Calculated properties

monoclinic HfO₂ [P2₁/c], substitutional Ca on the Hf site (Ca_Hf), lowest-energy structure taken separately for each charge by HSE06 (remark: a doubtful state; not checked against measurements) => change in formation energy at a hydrostatic volume change of -1.5% (charge 0) 118 meV, change in formation energy at a hydrostatic volume change of +1.5% (charge 0) -115 meV, change in formation energy at -2% biaxial strain in the (001) plane (charge 0) 280 meV, change in formation energy at +2% biaxial strain in the (001) plane (charge 0) -318 meV, change in formation energy at -1% strain under uniaxial stress along [100] (charge 0) 54 meV, change in formation energy at +1% strain under uniaxial stress along [100] (charge 0) -63 meV
asymmetric 43.1° grain boundary (3 -15 5)/(13 -9 3) (Σ37) in L12 Al3Sc by r²SCAN => excess volume per area 0.51 Å, shortest Al-Al distance 2.46 Å, shortest Al-Sc distance 2.70 Å, shortest Sc-Sc distance 3.17 Å
one I atom filling a single Co vacancy 3.8 Å beneath the Si-terminated (111) facet of CoSi₂ by BEEF-vdW on rescaled rev-vdW-DF2 geometries (remark: the same calculation in rev-vdW-DF2 missed its lab check on pure metals; the thin clean slab is slightly more stable with its upper planes slid) => substitution energy (I taken from gaseous HI minus ½ H2, Co returned to ferromagnetic solid Co) 4.87 eV
β-Si3N4(0001) with 6.0 OH and 6.0 NH per nm², inhibitor layer of bis(dimethylamino)dimethylsilane (bound by SiMe2(NMe2)2 + H* → SiC4H12N* + C2H7N), 1.50 nm² cell by rev-vdW-DF2//r2SCAN+rVV10 (remark: r2SCAN+rVV10 missed its lab check on layers' densities and losses; the slab has a lower form) => reaction energy per added molecule (from 0 to 0.7 per nm²) -1.08 eV, reaction energy per added molecule (from 0.7 to 1.3 per nm²) -1.01 eV, reaction energy per added molecule (from 1.3 to 2 per nm²) -1.03 eV, reaction energy per added molecule (from 2 to 2.7 per nm²) 0.40 eV
*CH₃N(CH)CH₂ + *O → *CH₃N(C)CH₂ + *OH on Mo(110) by r2SCAN+rVV10//rev-vdW-DF2 (remark: the same calculation in rev-vdW-DF2 missed its lab check) => activation barrier from the separately adsorbed reactants 1.22 eV
gas-phase fragmentation of CF₃CF=CH₂ into CF₃CFCH and atomic hydrogen, parent molecule: 2,3,3,3-tetrafluoropropene by B2GP-PLYP-D3(BJ)//ωB97X-D3(BJ) (remark: not checked against measurements) => bond dissociation energy at 0 K 4.89 eV
clean Ru(0001), surface Ru atom (bonded to 9 Ru, and to N of the adsorbate; 0.1 Å above the adsorbate-free surface's top heavy atom; one of 2 alike) beside the adsorbed product of the step Ti(NMe2)4 → Ti(NMe2)3* + NMe2*, coverage 0.99 × 10¹⁴ cm⁻² by r2SCAN on r2SCAN+rVV10 geometries (remark: the product may have lower forms) => Bader charge of Ru (ground state) 0.12 e, Bader charge of Ru (with the core hole, counting its charge) -0.16 e, range of the initial-state Ru 3d5/2 shifts over the like atoms (highest less lowest) 0.06 eV
free-standing α-Al₂O₃(112̄0) thin film (corundum, R3̄c, 6 cation layers), planes indexed using lattice constants 4.8, 4.8, 13.0 Å, after adsorption of 2 HCl on each face of the 36 Å² cell by r2SCAN+rVV10 (remark: not checked against measurements; sensitive to the arrangement of H; the k-mesh can miss a band edge) => electron affinity (from the bulk band edge, mean of both faces) 1.69 eV
Cu₂O(100) with 5.6 bridging OH per 100 Å² (model for the native oxide on copper), MoF6 adsorbed, simulation cell cross-section 1.43 nm² by transition-state theory on HSE06-D3(BJ)//r2SCAN+rVV10 (remark: not checked against measurements; a structure isn't fully relaxed; an electron probably moves on adsorption; its electronic state is in doubt; the adsorbed molecule is an ion) => Arrhenius activation energy of molecular desorption (250 °C) 1.32 eV, log10 of the rate constant of molecular desorption in s⁻¹ (150 °C) -0.9, log10 of the rate constant of molecular desorption in s⁻¹ (250 °C) 2.2, log10 of the rate constant of molecular desorption in s⁻¹ (350 °C) 4.2, log10 of the rate constant of molecular desorption in s⁻¹ (450 °C) 5.6
decomposition of adsorbed SiH₃Cl to adsorbed SiH₂Cl and adsorbed H on silicon-terminated C54 TiSi₂(111) with 10.3 preadsorbed chlorine atoms per square nanometer, cell cross-section 1.36 nm^2 by harmonic transition-state theory on rev-vdW-DF2 (remark: this method missed its lab check on clean surfaces' barriers; the layer has a lower arrangement that the search missed; the surface itself rearranges; counts from the reactant's rearranged layer; the top may be too high, as its layer is in a higher form than the reactant's; may include a further rebuilding of the surface) => log10 of the reaction probability per collision from the gas (300 °C, if the layer doesn't block it) -12.3
Σ3 (551̄)/(117)[11̄0] asymmetric tilt grain boundary in fcc Au by r²SCAN => radius of the largest interstitial hole, to the nearest nucleus 2.20 Å
amorphous Ga-Zn oxide (Ga:Zn = 1:2), Zn atom (bonded to 4 O; 2.86 Å from the defect) at interstitial H (charge +1; as a hydroxyl; nearest metals Zn at 2.5 Å, Zn at 2.5 Å, Zn at 2.5 Å, Zn at 2.9 Å and Ga at 2.9 Å) by HSE06 on r2SCAN geometries (remark: such values missed their lab check; a learned potential made the glass) => quadrupole coupling C_Q of ⁶⁷Zn 12.6 MHz